First-principles data

cadmium telluride (CdTe), Os substituting for Cd (Os_Cd), charge +2, atom: Cd with 4 Te at 2.81 to 2.98 Å, 4.6 Å from the defect / PBEsol ΔSCF on r2SCAN geometries (remark: such values missed their lab check, which had only other elements) / Cd 3d XPS chemical shift relative to the defect-free host 0.43 eV